[r2SCAN+rVV10] Li₂CdGeBr₆ [R3, rhombohedral]: ⟨V_Bader⟩(Li) = 3.9 Å^3, ⟨V_Bader⟩(Cd) = 17.2 Å^3, ⟨V_Bader⟩(Ge) = 17.7 Å^3, ⟨V_Bader⟩(Br) = 35.5 Å^3
[r2SCAN] MgHfF₆ [R3̄, rhombohedral]: Pugh's ductility index (B/G) = 0.47, longitudinal sound velocity = 3.19 km/s, transverse sound velocity = 2.37 km/s, Debye-averaged speed of sound = 2.55 km/s, Θ_D = 308 K, minimum lattice thermal conductivity = 0.72 W/m-K
[r2SCAN+U] NaNi2CoF8 [Cmmm]: net spin moment = 0.00 μ_B/atom
[r2SCAN] CaY3Al2 [Pmma]: elastic shear modulus = 35.4 GPa, elastic modulus = 86.1 GPa, Poisson coefficient = 0.22, density ρ = 3.69 g/cc, hydrostatic bulk modulus = 50.3 GPa, universal anisotropy index A^U = 0.16
[r2SCAN] AgMnOTe [P4/nmm, tetragonal]: imaginary part of the interband dielectric function at 0.5 eV = 22, imaginary part of the interband dielectric function at 0.75 eV = 3.9, imaginary part of the interband dielectric function at 1 eV = 1.7, imaginary part of the interband dielectric function at 1.25 eV = 1.1, imaginary part of the interband dielectric function at 1.5 eV = 0.55, imaginary part of the interband dielectric function at 2 eV = 0.80
[r2SCAN] SrAs₂O₆ [P3̄1m, trigonal]: Pugh's ductility index (B/G) = 1.91, longitudinal sound velocity = 6.57 km/s, transverse sound velocity = 3.65 km/s, Debye-averaged speed of sound = 4.06 km/s, Θ_D = 522 K, minimum lattice thermal conductivity = 1.4 W/m-K
[r2SCAN] LaCuIn₆ [P4/mmm, tetragonal]: imaginary part of the interband dielectric function at 0.5 eV = 83, imaginary part of the interband dielectric function at 0.75 eV = 55, imaginary part of the interband dielectric function at 1 eV = 42, imaginary part of the interband dielectric function at 1.25 eV = 33, imaginary part of the interband dielectric function at 1.5 eV = 32, imaginary part of the interband dielectric function at 2 eV = 29
[r2SCAN] YTaSi [P4/nmm]: yttrium 4d density of states at the Fermi energy per eV per yttrium atom = 0.41, tantalum 5d density of states at the Fermi energy per eV per tantalum atom = 0.43, silicon 3p density of states at the Fermi energy per eV per silicon atom = 0.063
[r2SCAN] YCuBN [P4/nmm, tetragonal]: V_zz at the Y nucleus = -3.77 ×10²¹ V/m², Y-site field-gradient asymmetry parameter = 0.00, V_zz at the Cu nucleus = -2.07 ×10²¹ V/m², Cu-site field-gradient asymmetry parameter = 0.00, magnitude of e²qQ/h at the Cu site = 11.0 MHz, frequency of the uppermost Cu NQR line = 5.50 MHz
[HSE06] LaAg2O4 [I41/a]: calculated direct gap E_g^dir = 1.70 eV
[r2SCAN+U] LiSr3MoO6 [C2/c]: pressure derivative of the band gap = -15.8 meV/GPa, calculated ∂E_g/∂(ln V) = 1.62 eV, calculated volume deformation potential of the minimum direct band gap = 1.60 eV, slope of ln(magnetic moment) vs. ln(volume) = 0.16, hydrostatic bulk modulus = 103 GPa
[r2SCAN] La₂TaPt₄Ge₃ [P4̄m2, tetragonal]: ΔH_f = -0.95 eV per atom
[r2SCAN] NiPtCuSn [Pmmm, orthorhombic]: Ni 3d PDOS per atom integrated over occupied states = 8.9, nickel 3d band centre (filled states only, Fermi level at zero) = -1.76 eV, Pt 5d PDOS per atom integrated over occupied states = 9.1, platinum 5d band centre (filled states only, Fermi level at zero) = -3.87 eV, Cu 3d PDOS per atom integrated over occupied states = 9.7, copper 3d band centre (filled states only, Fermi level at zero) = -3.16 eV
[r2SCAN] MgSiB [R3m, rhombohedral]: unscreened free-carrier plasma energy ħω_p = 6.44 eV, minimum unscreened plasma energy over polarizations = 5.83 eV, lowest plasmon energy = 17.43 eV, onset of interband transitions = 1.45 eV, solar absorptance α_s (opaque) = 44 %, visible transmittance T_vis at a film thickness of 10 nm = 42 %
[r2SCAN] Sc₆NiRh₅ [Immm, orthorhombic]: ⟨V_Bader⟩(Sc) = 10.2 Å^3, ⟨V_Bader⟩(Ni) = 19.2 Å^3, ⟨V_Bader⟩(Rh) = 23.3 Å^3
[r2SCAN] Sc3Cu8In [P3m1]: abs. cross section per particle volume (small sphere in water, 400–700 nm) = 19 μm²/μm³, abs. cross section per particle volume (small sphere in water, 700–1350 nm) = 4.6 μm²/μm³
[r2SCAN] Zn₁₁AlSn [C2/m, monoclinic]: distance between nearest zinc atoms = 2.56 Å, closest Zn–Al contact distance = 2.60 Å, closest Zn–Sn contact distance = 3.14 Å
[r2SCAN] Ti₆Fe₇Al₁₆ [Fm3̄m, cubic]: V_zz at the Ti nucleus = 3.91 ×10²¹ V/m², Ti-site field-gradient asymmetry parameter = 0.00, magnitude of e²qQ/h at the Ti site = 23.3 MHz, frequency of the uppermost Ti NQR line = 5.00 MHz
[r2SCAN] Y₄MgS₇ [Cm, monoclinic]: hole mass 2° off the ab-plane normal = 0.35 m_e, hole effective mass at 2° from the a axis = 1.5 m_e, m_h* (∥ b) = 2.3 m_e
[r2SCAN] Pd₂Pt₅Cu₂ [C2/m, monoclinic]: closest Pt–Cu contact distance = 2.65 Å, closest Pd–Pt contact distance = 2.70 Å
[r2SCAN] Zr₃Ni₂PdAl₃ [P6̄2m, hexagonal]: bulk elastic modulus = 147 GPa
[r2SCAN] Li₃TcH₆ [Pnnm, orthorhombic]: technetium 4d density of states at the Fermi energy per eV per technetium atom = 0.99, hydrogen 1s density of states at the Fermi energy per eV per hydrogen atom = 0.008
[r2SCAN+rVV10] Sr₂Pd₃Bi₂ [C2/m, monoclinic]: lightness in the CIE L*a*b* color space = 74, CIELAB a* (+ red, − green) = -1, b* (CIELAB color) = 4, C* (CIELAB color) = 4
[r2SCAN] Y₆IrCu₂ [Immm, orthorhombic]: imaginary part of the interband dielectric function at 3 eV = 10, imaginary part of the interband dielectric function at 5 eV = 6.2
[r2SCAN] Cs₂MgH₄ [Pnma, orthorhombic]: pressure derivative of the band gap = 22.5 meV/GPa, calculated ∂E_g/∂(ln V) = -0.28 eV, calculated volume deformation potential of the minimum direct band gap = -0.41 eV, hydrostatic bulk modulus = 12.6 GPa
[r2SCAN] Y2Ga3Si2 [C2/m]: V_zz at the Y nucleus = 2.17 ×10²¹ V/m², Y-site field-gradient asymmetry parameter = 0.60, V_zz at the Si nucleus = 1.74 ×10²¹ V/m², Si-site field-gradient asymmetry parameter = 0.91
[r2SCAN] La₂InGa₂ [P4/mbm, tetragonal]: ⟨V_Bader⟩(La) = 24.9 Å^3, ⟨V_Bader⟩(In) = 31.7 Å^3, ⟨V_Bader⟩(Ga) = 25.5 Å^3
[r2SCAN+rVV10] TlS (thallium monosulfide) [R3̄m, rhombohedral] (remark: metallic, and in good metals electrons carry most of the heat): Pugh's ductility index (B/G) = 3.57, longitudinal sound velocity = 2.93 km/s, transverse sound velocity = 1.33 km/s, Debye-averaged speed of sound = 1.49 km/s, Θ_D = 153 K, minimum lattice thermal conductivity = 0.37 W/m-K
[HSE06] K₃Na₃SnBr₈ [R3̄m, rhombohedral]: calculated direct gap E_g^dir = 4.12 eV, calculated E_g (with SOC) = 3.77 eV, calculated minimum direct band gap with spin-orbit coupling = 4.05 eV
[r2SCAN+U] BaNi₂(PO₄)₂ [R3̄, rhombohedral]: electron band mass = 49.00 m_e
[r2SCAN + spin-orbit coupling] Cu4Hf7S16 [R3m]: valence-band spin-splitting energy = 0.00 meV, spin-orbit-induced spin splitting in the conduction band = 0.00 meV
[r2SCAN+rVV10] SrLaBi [I4/mmm, tetragonal] (remark: metallic, and in good metals electrons carry most of the heat): Pugh's ductility index (B/G) = 1.46, longitudinal sound velocity = 3.20 km/s, transverse sound velocity = 1.91 km/s, Debye-averaged speed of sound = 2.12 km/s, Θ_D = 191 K, minimum lattice thermal conductivity = 0.36 W/m-K